Computed values

ZrVH₃ in Cmcm by PBEsol -> density of states within about 0.2 eV of the Fermi level 0.568 states/eV per atom, spin polarisation near the Fermi level 14.10 %, largest spin moment on one atom 0.419 μB